| Formula | Case | Theory | Result |
|---|---|---|---|
| one manganese atom on free-standing monolayer 1H-MoSe₂ with oxygen in place of one selenium of the upper face | activated state for permeation through the membrane | r²SCAN+rVV10 | shortest Mn-Mo distance 2.36 Å; deformation energy of the sheet 5.30 eV |
| Mn at the Σ3 (111)[1-10] symmetric tilt grain boundary in bcc Mo | substituting for Mo, 1.45 solute atoms per nm² | DFT-r2SCAN | shortest Mn-Mo distance 2.38 Å; Bader charge of the Mn solute -0.19 e; expansion normal to the boundary, relative to the clean one -0.09 Å |